DFT results

1. Br2 Cl2 Mg1 Rb2(001) slab (I4/mmm), 8.4 Å slab: r2SCAN meta-GGA surface energy 0.09 J m-2
2. CsCuAs (C2/m), (010) surface, 6.2 Å film: vdW-DF-cx (remark: doubtful: it includes the strain energy of another functional's geometry) surface energy 0.55 J m-2
3. VMnAl2 (F-43m), (110) surface, 16.6 Å film: SevenNet-0 (machine-learned potential) surface energy 1.60 J m-2
4. V-Pd compound VPd7 (I4/mmm), (100) slab, 7.7 Å slab: SevenNet-l3i5 (machine-learned potential) surface energy 1.28 J m-2
5. Ta-Cu-Zn compound TaCu2Zn3 (P4/mmm), (110) slab, 8.0 Å slab: DFT-LDA (remark: doubtful: it includes the strain energy of another functional's geometry) surface energy 2.36 J m-2
6. Zr-Au-Ga compound ZrAu2Ga (Fm-3m), (110) slab, 7.0 Å slab: HISS (remark: doubtful: it includes the strain energy of another functional's geometry) surface energy 1.34 J m-2
7. Y-Zr-Bi compound YZrBi (I4/mmm), (100) slab, 4.3 Å slab: r2SCAN meta-GGA surface energy 1.29 J m-2
8. scandium indium gallium nitride (ScIn2GaN4) (Cm), (010) slab, 6.4 Å slab: MACE-MPA-0 (machine-learned potential) surface energy 1.44 J m-2